DFT results

Q: What does GGA-PBEsol give for CdRbSbBr3Cl3 (P1)?
A: The lowest optical phonon at the zone centre (negative if imaginary) is 24.63 cm⁻¹.

In experiments on AlAgSe2 (chalcopyrite, I-42d), the band gap is 2.55 eV.
Q: What does EV93 give for AlAgSe2 (P3m1)?
A: The computed smallest direct gap is 1.508 eV.

Task: estimate the HISS result for Cd3GeI8 (R-3m) ((0001) plane strained biaxially by +1%).
Answer: computed smallest direct gap 3.501 eV

Q: What does HSE give for TiRhAg2Al8 (P422)?
A: The computed band gap is 0.00 eV.